formula  symmetry  system  functional  surface energy per unit area [J/m2]
CaAuAl (100) surface  Pnma, no. 62  terminated by Ca over Al  DFT (r2SCAN)  1.08
CuGaSnS4  I-4  (100) surface, ending in half a plane of S over half a plane of S and CuGaSn  DFT (r2SCAN)  0.59
Ca₄MgTe₅ (101̄10) surface  R3̄m, no. 166  terminated by Ca₄MgTe₅ over Ca₄MgTe₅  r²SCAN+rVV10  0.44
2H delafossite silver cobaltite (112̄0) surface  -  terminated by AgCoO₂ over AgCoO₂  r²SCAN+U  1.72